Simulation summary

Calculations on HfTi₂VO₈ [Imm2] with DFT-HSE06 yield a calculated band gap Eg of 2.51 eV.